First-principles data

compound & symmetry & method & remark & theoretical band gap [eV] & measured \\
\hline
orthorhombic Pb$_3$TiO$_5$ & Pnma, orthorhombic & DFT-HSE06 & - & 2.9 & - \\
P4S6 & P21/m & DFT-HSE06 & - & 3.1 & - \\
orthorhombic BaTm$_2$ZnO$_5$ & Pnma, orthorhombic & DFT-HSE06 & 4f levels left out & 4.8 & - \\
trigonal Y$_2$ScN$_3$ & P-3m1, trigonal & QSGW & - & 1.7 & - \\
trigonal Bi$_3$SbTe$_2$ & P-3m1, trigonal & DFT-HSE06 & - & 0.0 & - \\
alpha-tungstic oxide & P4/nmm, tetragonal & G0W0 with spin-orbit coupling & - & 1.7 & WO3 (γ, monoclinic I): band gap = 2.6 eV (298 K) \\
monoclinic AgMg$_2$InS$_4$ & Cm, monoclinic & G0W0 with spin-orbit coupling & - & 2.0 & - \\
Ba3SnO5 & I4/mcm & DFT-HSE06 & - & 2.9 & - \\